CuGaCl4 (space group P-42c, no. 112) was studied in r2SCAN+rVV10, where its static k value equals 5.
Within r²SCAN, fergusonite YNbO4 is found to have a static k value of 20.
Within r2SCAN+rVV10, RbPb3O3F3 (space group R3, no. 146) is found to have a static k value of 18.
Within r²SCAN, YCuTe2 (space group P3m1, no. 156) is found to have a static k value of 17.
Ca2ScAsO6 (space group C2/m, no. 12) was studied in r²SCAN, where its static k value equals 22.
Within r2SCAN+rVV10, RbB2F7 (space group C2/c, no. 15) is found to have a static k value of 4.
KLi2F3 (space group P-62m, no. 189) was studied in r2SCAN+rVV10, where its static k value equals 5.
Within r²SCAN, FeP4 (space group C2/c, no. 15) is found to have a static k value of 19.
ZnPt(CN)4 (space group P42/mcm, no. 132) was studied in r²SCAN, where its static k value equals 3.
Within r²SCAN, La2WO6 (space group P212121) is found to have a static k value of 22.
NaN3 (space group I4/mcm, no. 140) was studied in r²SCAN, where its static k value equals 7. Experimentally, NaN3 (R-3m) has a static permittivity of 6.4.
Within r2SCAN+rVV10, K2SnS3 (space group Cmc21, no. 36) is found to have a static k value of 8.
BaSi2-type BaGe2 was studied in r2SCAN+rVV10, where its static k value equals 19.
BeCN2 (space group Pc, no. 7) was studied in r²SCAN, where its static k value equals 6.
Within HSE06, Na2TiWO6 (space group R3, no. 146) is found to have a static k value of 15.
NiRuP4 (space group P21, no. 4) was studied in r²SCAN, where its static k value equals 38.
Within HSE06, rhombohedral KIO3 (space group R3m) is found to have a static k value of 9. Experimentally, KIO3 (P1) has a static permittivity of 16.9 (at 2 MHz).
wolframite-type MgMoO4 was studied in r²SCAN, where its static k value equals 14. Measurements on MgMoO4 (C2/m) find a static permittivity of 7.07 (ceramic, at microwave frequency).
BaPb2F6 (space group Immm) was studied in HSE06, where its static k value equals 40.
Bi8GaB23S48 (space group P1, no. 1) was studied in r2SCAN+rVV10, where its static k value equals 8.
Within r2SCAN+rVV10, Na2PtBr6 (space group P21/c) is found to have a static k value of 7.
Within r²SCAN, LiSbS2 (space group R-3) is found to have a static k value of 22.
Within r²SCAN, KInF4 (space group Cmc21, no. 36) is found to have a static k value of 6.
KAuSe (space group Cmcm, no. 63) was studied in HSE06, where its static k value equals 11.